First-principles data

| Compound | Space group | System | Theory | Remark | Result |
|---|---|---|---|---|---|
| gaseous Pt(CO)2(py)⁺ | - | doublet, cation of: dicarbonyl(pyridine)platinum | ωB97X-D3(BJ) | - | Hirshfeld charge on the Pt atom 0.32 e; least positive Hirshfeld charge on one carbonyl ligand 0.13 e; most positive Hirshfeld charge on one carbonyl ligand 0.15 e; Hirshfeld charge on the pyridine ligand 0.40 e; Hirshfeld spin population on the Pt atom 0.72; lowest Hirshfeld spin population on one carbonyl ligand 0.10 |
| M-phase (P21/c) HfO2 (-101) film with 8 layers of metal ions and vacuum on both sides | - | 5 H2O adsorbed on each surface per 35 Å² cell | r2SCAN+rVV10 | not checked against measurements | change from the bulk in the spacing between cation layers 1 and 2 (counted from the surface, mean of both faces) -4.6 %; change from the bulk in the spacing between cation layers 2 and 3 (counted from the surface, mean of both faces) 2.5 %; change from the bulk in the spacing between cation layers 3 and 4 (counted from the surface, mean of both faces) 0.3 %; change from the bulk in the spacing between cation layers 4 and 5 (counted from the surface, mean of both faces) -0.3 % |
| AlN(0001) with every top Al capped, three quarters by OH and one quarter by H2O | - | recoil ejection of Al(OH2) from the surface, center-of-mass impulse on Al(OH2) along the outward normal, with its Al atom 2.36 Å below the highest atom and 3 Al-N bonds to the substrate, cell area 1.00 nm², T = 0 K | r2SCAN molecular dynamics | not checked against measurements; a weaker kick already tears the group apart; the threshold for a recoil of one of its atoms alone could be quite different | threshold recoil energy (at which the Al leaves as Al) 24.5 eV |
| amorphous Ga-Zn mixed oxide with a molar Ga-to-Zn ratio of 1:5 | - | O atom (bonded to 2 Ga and 2 Zn; 3.90 Å from the defect) at interstitial H (charge +1; as a hydroxyl; nearest metals Zn at 2.5 Å, Ga at 2.5 Å, Zn at 2.5 Å, Zn at 2.6 Å and Zn at 2.7 Å) | r²SCAN | such values missed their lab check; a learned potential made the glass; the sign means little, as η is near 1 | quadrupole coupling C_Q of ¹⁷O 2.84 MHz; field-gradient asymmetry η 0.92 |
| gas-phase dissociative ionization e⁻ + Mo(C2Me2)(CO)5 → Mo(C2Me2)(CO)4⁺ + CO + 2 e⁻ | - | C2Me2: 2-butyne | PBE0-D3(BJ)//ωB97X-D3(BJ) | not checked against measurements | thermochemical threshold energy at 0 K 8.31 eV |
| alpha-Al2O3 | R-3c | carbon–lanthanum defect pair (C_Al–La_Al), q = -1 | r²SCAN | such values missed their lab check, which had only other elements | initial-state Al 2p binding-energy shift from the perfect crystal (one atom 2.6 Å from the defect's centre) -0.13 eV; initial-state Al 2p binding-energy shift from the perfect crystal (one atom 3.6 Å from the defect's centre) -0.22 eV; initial-state Al 2p binding-energy shift from the perfect crystal (one atom 4.1 Å from the defect's centre) -0.26 eV |
| a single Au adatom on Cu(111) under 3% of biaxial tension | - | - | transition-state theory on r2SCAN+rVV10 | not checked against measurements; only a scale, as the barrier is under 3 kT | rate per path of hopping in the easiest direction (25 °C) 6.7e+10 s⁻¹; rate per path of hopping in the easiest direction (100 °C) 1.2e+11 s⁻¹; rate per path of hopping in the easiest direction (250 °C) 2.3e+11 s⁻¹; rate per path of hopping in the easiest direction (400 °C) 3.4e+11 s⁻¹ |
| aqueous cleavage of the Ti-N bond of Ti(OH)3-NHTi(OH)3 (a cluster model of the oxidised surface of a nitride of Ti) by HF2⁻ with NH4⁺ | - | route starting with metal binding of the new group, in 1 M pre-associated etchant with 3 extra explicit solvent waters | ωB97M-V/SMD//B3LYP-D4 | this method missed its lab check; no saddle was found, so a constrained structure stands in for it; includes the metal's uptake of water; the metal may hold too few waters; forms with a further bridge, which can be much lower, were left out | electronic energy of the third transition state relative to the separated reactants (Ti-N breaks) -146.6 kJ/mol |
| in-plane Zn diffusion in the Σ5 (210)/[001] symmetric tilt GB of BCC Mo | - | - | RPBE | the same calculation in r2SCAN missed its lab check | energy of the substitutional Zn above the most stable state of Zn there 0.00 eV; energy of the pair of substitutional Zn and a vacancy on Mo sites above the most stable state of Zn there 0.48 eV; energy of the Zn interstitial or interstitialcy above the most stable state of Zn there 1.39 eV |
| Ge-Si bond breaking by F⁻(aq) in SiGe modeled as a GeH2(SiH3)-SiH3 cluster | - | 2 additional explicit water molecules, 1 M etchant, direct pathway without an adduct, not the lowest path found | PBE0-D3(BJ)/SMD//B3LYP-D4 | this method missed its lab check; ωB97M-V's barriers for Ge and SiGe are far above those from measured etch rates | Gibbs energy barrier at 25 °C (largest rise from the reactants or any minimum reached first) 157.9 kJ/mol |
| gas-phase dissociative ionization e⁻ + SbCl2(OiPr) → SbCl2⁺ + OiPr + 2 e⁻ | - | - | PBE0-D3(BJ)//ωB97X-D3(BJ) | not checked against measurements | thermochemical threshold energy at 0 K 11.37 eV |
| SiH2Cl2 adsorbed on Ge(111), with one Cl on each top Ge atom | - | coverage 0.80 per nm², intact | r2SCAN+rVV10 | - | deformation energy of the surface 0.00 eV; deformation energy of the adsorbate 0.00 eV; interaction energy of the deformed adsorbate and surface -0.24 eV; nonlocal dispersion term of the adsorption energy -0.17 eV; zero-point energy change on adsorption 0.01 eV; highest harmonic wavenumber of the adsorbate 2277 cm-1 |
| CHOH adsorbed on the Ir(111) surface with 1.9 preadsorbed acetylacetonate ligands per nm² | - | 1.61 nm² cell, acac: acetylacetonate | r2SCAN+rVV10//rev-vdW-DF2 | the same calculation in rev-vdW-DF2 missed its lab check on clean surfaces; the clean surface's cell may differ in width | change in adsorption energy from the clean surface (positive if weaker) -0.07 eV |
| C2H4 adsorbed on Si-terminated HfSi(210) (axes b < c < a) | - | - | rev-vdW-DF2 | - | zero-point energy change on adsorption 0.04 eV; net Bader charge on the adsorbate -0.14 e; work function change on adsorption (one adsorbate per 1.07 nm²) -0.25 eV; highest harmonic wavenumber of the adsorbate 3145 cm-1 |
| interstitial C near the interface of nitrided SiO2 on 4H-SiC(11-20) | - | 0.9 Å into the amorphous SiO2 from interface 2, bonded to 1 N at charge +2, bonded to 1 H + 1 O + 2 Si at charge -2 | HSE06 | one site in one model; includes a wider rearrangement of the stack; the defect moves or rebonds away from this site; this method missed its lab check | effective correlation energy U (charge -1) 0.71 eV |
| wurtzite-type Al0.86Sc0.14N(0001) capacitor with V-terminated VN(111) electrodes at zero bias | - | film thickness: 8 cation planes, alloy order: zigzag minority-cation chains, electrodes: rock-salt VN strained to the film, interfaces: abrupt, single domain, plane order: tail to head of P | r2SCAN+rVV10 | not checked against measurements | density of states at the Fermi level in cation plane 7 0.0059 per eV per cation; density of states at the Fermi level in cation plane 8 0.028 per eV per cation |
| diffusion of the pair of substitutional Cl and a vacancy on Al sites along the Σ5 (310)[001] symmetric tilt grain boundary in CsCl-type RhAl | - | - | RPBE | not checked against measurements | segregation energy from the same defect in bulk RhAl (negative if bound) -2.21 eV |
| am-InGaZnO4 with a surface OH concentration of 6.9 per nm² | - | surface O atom (bonded to Ga and In, and to Sn of the adsorbate; 1.2 Å below the adsorbate-free surface's top heavy atom) beside the adsorbed product of the step O-SnMe3* + H2O → O-SnMe2(OH)* + CH4 (earlier: SnMe4 binds at O-H and loses Me as CH4), adsorption density 0.86 nm⁻² | HSE06 ΔSCF on r2SCAN+rVV10 geometries | its lab check passed, but had no case like this; one small patch, and a learned potential made the glass; the surface is metastable, as it has a lower form; the product may have lower forms | core-level O 1s binding energy (from the vacuum level of the adsorbate-free surface, calibrated to one measured line) 535.89 eV; core-level O 1s binding-energy shift (relative to the substrate's own line) 1.36 eV |
| hydroxylated hexagonal La2O3(0001) surface with 10.0 OH/nm² | - | reaction O-H* + O-AlMe2* → (O)2AlMe* + CH4 (later ligand exchange; following O-H* + AlMe3 → O-AlMe2* + CH4; the grafted Al is bonded to one O and one OH of the surface), 1.20 nm² surface cell | r2SCAN+rVV10 | this method missed its lab check on barriers; may be largely strain; other bonds change too | activation barrier 1.16 eV; reverse barrier (from the adsorbed products) 1.34 eV |
| the reaction Ru(Me-amd)2(CO)2* → Ru(Me-amd)2(CO)* + CO* on Ru(0001) precovered with 10.1 H per nm² | - | 1.59 nm² cell, Me-amd: N,N'-dimethylacetamidinate | rev-vdW-DF2 | this method missed its lab check on clean surfaces' barriers; the search may have missed a lower arrangement of the layer | activation barrier from the adsorbed reactant 0.41 eV; energy of the transition state relative to the gas-phase reactant -3.23 eV |
| amorphous In-Ga-Zn oxide (In:Ga:Zn = 2:1:3) | - | O atom (neighbours Zn at 1.99 Å (which has 4 O), In at 2.15 Å (6 O), In at 2.19 Å (5 O), Zn at 2.23 Å (5 O)), defect-free, quenched sample 5, 1 eV broadening, energy scale calibrated to ZnO's measured peak | r2SCAN with half a core hole | such values missed their lab check; a learned potential made the glass | onset of the O K-edge absorption (where the cross-section reaches 0.25 Mb) 531.29 eV; centroid of the O K-edge absorption (over 528 to 548 eV) 538.32 eV; peak energy of the O K-edge absorption (1st of 3 peaks) 534.1 eV; peak energy of the O K-edge absorption (2nd of 3 peaks) 537.5 eV; peak energy of the O K-edge absorption (3rd of 3 peaks) 539.3 eV |
| W | Pm-3n | iridium substitutional (Ir_W), energetically preferred site among the inequivalent ones | PBEsol on r2SCAN geometries | not checked against measurements | solution energy (against bulk Ir) -0.54 eV |
| gaseous AgCl(C2H4) | - | name: chloro(ethylene)silver | binary-encounter-Bethe (BEB) theory on G0W0 levels//ωB97X-D3(BJ) | not checked against measurements | peak total electron-impact ionization cross section 14.8 Å²; electron energy at the peak of the ionization cross section 74 eV |
| the reaction Ru(dmbd)(CO)3* → Ru(CH3C(CH2)C(CH2)CH2)(CO)3* + H* on Al-terminated RuAl(100) precovered with 16.1 H per nm² | - | 1.61 nm² cell, dmbd: 2,3-dimethylbutadiene | r2SCAN+rVV10//rev-vdW-DF2 | the same calculation in rev-vdW-DF2 missed its lab check on clean surfaces' barriers | activation barrier from the adsorbed reactant 1.09 eV; energy of the transition state relative to the gas-phase reactant -1.71 eV; energy of the transition state less that on the clean surface, both relative to the gas -1.24 eV |